Simulation summary

CdSiSb2 in I-42d | HISS | theoretical minimum direct energy gap 1.220 eV
Mn4WNb in P-3m1 | PBEsol | electronic DOS in a window of about ±0.4 eV centered on the Fermi energy 1.369 states/eV per atom | polycrystalline shear modulus in the Voigt-Reuss-Hill approximation 101.5 GPa | Hill Young's modulus E_H 273.1 GPa | C11 436.3 GPa | C12 239.5 GPa | C13 210.6 GPa
Zr3N2 in R3m, neutral N vacancy (site 1 of 2), 35-atom cell, N-rich | PBEsol | formation energy E_f 3.25 eV
Nb4Ta3CN6 in I4mm | r2SCAN+SOC | electronic DOS in a window of about ±0.4 eV centered on the Fermi energy 0.403 states/eV per atom
RhFeTi4 in P4/mmm, (110) facet, 6.4-Å-thick slab | vdW-DF2 (remark: doubtful: it includes the strain energy of another functional's geometry) | surface energy per unit area 1.78 J/m²
Ge9Si5 in Cm, point defect V_Ge× (site 1 of 9), 42-atom supercell | r2SCAN (remark: doubtful: the moment doesn't fit the electron count, so bands are partly filled on this k-mesh) | theoretical energy gap between occupied and unoccupied states 0.000 eV
SnIr2LaSb in Cmme, point defect Ge_Sn, site fraction 1/6 | r2SCAN | cell length a 6.255 Å | b 6.269 Å | unit cell dimension c 10.94 Å | mean dopant–neighbour distance over the 4 closest atoms 2.539 Å | ΔV/V (per-atom volumes) -1.093 %
GaNiZr4 in I422, (100) facet, 6.7-Å-thick slab | HSE06 (remark: doubtful: it includes the strain energy of another functional's geometry) | surface energy per unit area 1.88 J/m²
AuYO in P4/nmm, (100) facet, 3.8-Å-thick slab | SG4 | theoretical minimum direct energy gap 2.306 eV
IrRu3 in P-6m2 | r2SCAN+SOC | electronic DOS in a window of about ±0.2 eV centered on the Fermi energy 0.744 states/eV per atom | average band velocity magnitude at E_F 6.108 10⁵ m/s
Al2Pd4YLa in P-6m2, point defect Cd_Al, site fraction 1/8 | r2SCAN | ΔE_sub 0.89 eV
Al3Cu4 in R-3, point defect V_Al×, 28-atom supercell | PBEsol | electronic DOS in a window of about ±0.4 eV centered on the Fermi energy 0.212 states/eV per atom
PtSSe in Cm, 2D sheet, 1-layer-thick film | r2SCAN+D3(BJ) (remark: doubtful) | CBM depth below vacuum 4.35 eV
CsCuBr3 in I4/mmm, neutral Cu vacancy (4-fold site), 30-atom cell | PBEsol (remark: doubtful: the moment doesn't fit the electron count, so bands are partly filled on this k-mesh) | total spin moment m_s of the cell 1.21 Bohr magnetons | maximum spin magnetic moment on a single atom 0.303 Bohr magnetons
Ti2VGe6 in C222 | PBEsol | softest optical mode frequency at q = 0 (negative if unstable) 98.95 1/cm
SnGeSi4 in I-4m2 | HSE06 | theoretical width of the largest electronic gap close to E_F 0.810 eV | theoretical energy gap between occupied and unoccupied states 0.810 eV
Ti3CN2 in Cmcm, (001) facet, 8.5-Å-thick slab | HSE06 | electron work function 2.97 eV
Pt3TeS2Se3 in Cm | r2SCAN | theoretical band gap 0.00 eV
Ti2BN in Cmcm | TASK | electronic DOS in a window of about ±0.2 eV centered on the Fermi energy 0.325 states/eV per atom
Cu2PtC6N8H6 in P-3m1, point defect Zn_Cu, site fraction 1/6 | LDA+U | theoretical width of the largest electronic gap close to E_F 2.518 eV | theoretical energy gap between occupied and unoccupied states 0.000 eV
In6AlGaAs6P2 in I4/mmm | MS1 (remark: doubtful: it includes the strain energy of another functional's geometry) | ΔE_mix vs. P4/mmm In3GaAs3P and P4/mmm In3AlAs3P 0.962 meV atom⁻¹
NbRu3 in P63/mmc, (0001) surface, 8.7 Å film | HSE06 | electronic DOS in a window of about ±0.2 eV centered on the Fermi energy 0.735 states/eV per atom
RuIr in P-6m2, Ni substituting for Ir (next to 12 Ir), 25% Ni | PBEsol+DMFT | maximum dynamically screened moment of a d shell in the paramagnetic state 0.139 Bohr magnetons | maximum short-time (τ = 0) d-shell moment 1.586 Bohr magnetons
ScGaY4N6 in C2/m | HSE06 | theoretical band gap 1.56 eV